First-principles data

- clean surface of InGaZnO4 in the amorphous phase, surface O atom (bonded to Zn, In and Ga; 2.3 Å below the adsorbate-free surface's top heavy atom) beside intact adsorbed SiMe3(NHSiMe3), 0.86 nm⁻² coverage: r2SCAN ΔSCF on r2SCAN+rVV10 geometries (remark: its lab check passed, but had no case like this; one small patch, and a learned potential made the glass; a bond of the surface opens) core-level O 1s binding energy (from the vacuum level of the adsorbate-free surface, calibrated to one measured line) 536.29 eV, core-level O 1s binding-energy shift (relative to the substrate's own line) 0.25 eV, initial-state part of the O 1s shift (relative to the substrate's own line) 0.54 eV, final-state (screening) part of the O 1s shift (relative to the substrate's own line) -0.29 eV